hexagonal B₂O₂S in P6₃/m; r2SCAN+rVV10; enthalpy of formation -1.8 eV/atom
orthorhombic ZnCrRhO₄ in Imma; r2SCAN+U; enthalpy of formation -1.8 eV/atom
monoclinic AuIrO₄ in C2/m; r2SCAN meta-GGA; enthalpy of formation -0.5 eV/atom
Ni3Mo7O20 in Cmmm; r2SCAN+U; enthalpy of formation -1.8 eV/atom
Sc2Ti2N3 in C2/m; r2SCAN meta-GGA; enthalpy of formation -1.8 eV/atom
1T-HfSe2 in P-3m1; r2SCAN+rVV10; enthalpy of formation -1.5 eV/atom
SrCoMnN2 in P-1; r2SCAN meta-GGA; enthalpy of formation -0.5 eV/atom
tetragonal Na₂NiO₂ in I4/mmm; r2SCAN+U; enthalpy of formation -1.3 eV/atom
monoclinic NiRh₄Bi₅ in C2/c; r2SCAN+rVV10; enthalpy of formation -0.2 eV/atom
monoclinic Ba₃SrO₃ in P2₁/m; r2SCAN meta-GGA; enthalpy of formation -2.2 eV/atom
triclinic CTeO₅ in P1̄; r2SCAN+rVV10; enthalpy of formation -1.0 eV/atom
orthorhombic Ni₂NbO₅ in Pbcn; r2SCAN+U; enthalpy of formation -1.9 eV/atom
tetragonal Au₃Ga in I4̄, without spin polarization; r2SCAN meta-GGA; enthalpy of formation -0.1 eV/atom
monoclinic PtTiSF₆ in P2₁; r2SCAN+U+rVV10; enthalpy of formation -2.4 eV/atom
orthorhombic CaMg₂Te₃ in Pnma; r2SCAN meta-GGA; enthalpy of formation -1.3 eV/atom
Mg2Sc2Te5 in Cm; r2SCAN+rVV10; enthalpy of formation -1.2 eV/atom
monoclinic Hg₂ZnSe₂Br₂ in C2; r2SCAN meta-GGA; enthalpy of formation -0.6 eV/atom
hexagonal Nb₃VN₄ in P6₃/mmc; r2SCAN meta-GGA; enthalpy of formation -1.3 eV/atom
rhombohedral ZnSnSbAs in R3m; r2SCAN+rVV10; enthalpy of formation -0.1 eV/atom
tetragonal HfAl₂Ge in I4/mmm, without spin polarization; r2SCAN meta-GGA; enthalpy of formation -0.4 eV/atom
Ca3Sc in Pbcm; r2SCAN meta-GGA; enthalpy of formation 0.0 eV/atom
tetragonal Mg₂SnS₄ in I4̄; r2SCAN+rVV10; enthalpy of formation -1.1 eV/atom
Ce3EuErN5 in Cm; r2SCAN meta-GGA; enthalpy of formation -1.7 eV/atom
orthorhombic Pd₂AuGaO₅ in Amm2; r2SCAN meta-GGA; enthalpy of formation -0.8 eV/atom
tetragonal Mn₆FeIr₄Ga in I4̄m2; r2SCAN meta-GGA; enthalpy of formation -0.4 eV/atom
orthorhombic Hf₃Mn₂GaN in Imma; r2SCAN meta-GGA; enthalpy of formation -0.8 eV/atom
rhombohedral Mg₁₁Mn₇Fe₂GaRhSnGe₇O₄₀ in R3m; r2SCAN+U; enthalpy of formation -2.3 eV/atom
monoclinic Nb₃In₆Si in C2/m; r2SCAN meta-GGA; enthalpy of formation -0.2 eV/atom
ZnGeO2 in Pna21; r2SCAN meta-GGA; enthalpy of formation -1.5 eV/atom
hexagonal Hf₂Mn₃Al in P6₃/mmc; r2SCAN meta-GGA; enthalpy of formation -0.3 eV/atom
cubic Zr₂Ni₆Al₅ in Pm3̄; revTPSS; enthalpy of formation -0.6 eV/atom
LuScCr4Si4 in C2/m; r2SCAN meta-GGA; enthalpy of formation -0.5 eV/atom